Calculated properties

wurtzite AlN, complex formed by a Be atom occupying an Al lattice site and a Ca atom occupying an Al lattice site, in its lowest form at each charge
functional: HSE06
remark: the pair may not be bound; its two charges lie on unlike sites or axes; not checked against measurements
transition level above valence band (-1/-2): 2.05 eV
pressure coefficient of the transition level's height above the valence band (-1/-2): 10 meV/GPa
pressure coefficient of the transition level's depth below the conduction band (-1/-2): 34 meV/GPa

Ir interstitial in a-GeSe, mean over cells' lowest sites
functional: PBEsol on r²SCAN geometries
remark: not checked against measurements; a learned potential made the glass; inside a band
transition level above valence band (+3/+1): -0.05 eV

Al₂SbAs (#115), Ir atom occupying an Al lattice site, an ordered alloy
functional: r²SCAN+rVV10 with HSE06 band edges
remark: spin-orbit coupling matters here, and is left out; less sure for a partly filled d or f shell
transition level above valence band (+1/0): 0.45 eV
transition level below conduction band (+1/0): 0.88 eV

Si₂CN₄ (#41), La atom occupying a C lattice site
functional: HSE06
remark: less sure for a partly filled d or f shell; the carriers may be the host's own; a charge may not be stable; the host's gap may be too narrow; not checked against measurements
transition level above valence band (-1/-2): 4.62 eV
transition level below conduction band (-1/-2): 1.17 eV

α-Al2O3 (R-3c), Y on Al's site next to a vacancy of O, net spin 0 μB at charge 0 and 1 μB at charge -1
functional: r2SCAN
remark: this method missed its lab check
transition level above valence band (0/-1): 6.08 eV
transition level below conduction band (0/-1): 1.07 eV

trigonal LiNbO₃, Rh atom occupying a Nb lattice site
functional: r²SCAN with HSE06 band edges
remark: less sure for a partly filled d or f shell; a lower state may be missing; the host's gap is unsure
transition level above valence band (-2/-3): 4.44 eV
transition level below conduction band (-2/-3): 0.59 eV

alpha-TeO₂, P atom occupying an O lattice site
functional: DD-RSH-CAM
remark: the host's gap may be too wide; this method missed its lab check
transition level above valence band (+3/+1): 2.33 eV
transition level below conduction band (+3/+1): 2.64 eV
transition level above valence band (+1/0): 3.93 eV
transition level below conduction band (+1/0): 1.04 eV

m-ZrO₂, complex formed by a C atom occupying an O lattice site and a Ga atom occupying a Zr lattice site, in its lowest form at each charge
functional: HSE06
remark: not checked against measurements
transition level above valence band (+2/+1): 3.19 eV
pressure coefficient of the transition level's height above the valence band (+2/+1): -14 meV/GPa
pressure coefficient of the transition level's depth below the conduction band (+2/+1): 11 meV/GPa

beta-Ga₂O₃ (#12), Nb atom occupying a Ga lattice site, on the Ga site with 6 O neighbours at a mean 2.00 Å, net spin 0 μB at charge +2 and 1 μB at charge +1
functional: r2SCAN
remark: this method missed its lab check
transition level above valence band (+2/+1): 2.34 eV
transition level below conduction band (+2/+1): 0.68 eV

GaAl₃P₄ (#215), Pd atom occupying an Al lattice site, an ordered alloy
functional: DD-RSH-CAM
remark: less sure for a partly filled d or f shell; a charge may not be stable
transition level above valence band (+2/+1): 0.01 eV
transition level below conduction band (+2/+1): 2.45 eV

InAl₃P₄ (#215), Re atom occupying an In lattice site, an ordered alloy
functional: HSE06
remark: spin-orbit coupling matters here, and is left out; less sure for a partly filled d or f shell; the host's gap may be too narrow
transition level above valence band (+1/0): 0.87 eV
transition level below conduction band (+1/0): 1.53 eV
transition level above valence band (0/-1): 2.15 eV
transition level below conduction band (0/-1): 0.25 eV

Al₈SbAs₇ (#216), Co atom occupying an Al lattice site, an ordered alloy, on the 16e site with 3 As + 1 Sb neighbours at a mean 2.49 Å
functional: DD-RSH-CAM
remark: may be too deep; less sure for a partly filled d or f shell; a less sure level; this method missed its lab check
transition level above valence band (0/-1): 0.49 eV
transition level below conduction band (0/-1): 1.29 eV

MgZnSe2 (P-4m2), As on Se's site, an ordered alloy
functional: G₀W₀@r²SCAN + r²SCAN+rVV10 relaxation energies
remark: a charge may not be stable; the host's gap may be too narrow; not converged with the cell's size; not checked against measurements
transition level above valence band (+2/+1): 0.19 eV
transition level above valence band (+1/0): 0.70 eV

β-Si₃N₄, interstitial Ta, net spin 3 μB at charge +2 and 2 μB at charge +1
functional: HSE06
transition level above valence band (+2/+1): 3.12 eV
transition level below conduction band (+2/+1): 2.65 eV

ferroelectric orthorhombic HfO₂, W atom occupying a Hf lattice site, net spin 2 μB at charge -2 and 1 μB at charge -3
functional: HSE06
remark: one charge is never the lowest (negative U)
transition level above valence band (-2/-3): 5.12 eV
transition level below conduction band (-2/-3): 0.97 eV

ZB GaAs, complex formed by a Se atom occupying an As lattice site and interstitial H, in its lowest form at each charge
functional: HSE06
remark: the pair may not be bound
transition level above valence band (+2/0): 0.34 eV
pressure coefficient of the transition level's height above the valence band (+2/0): -35 meV/GPa
pressure coefficient of the transition level's depth below the conduction band (+2/0): 153 meV/GPa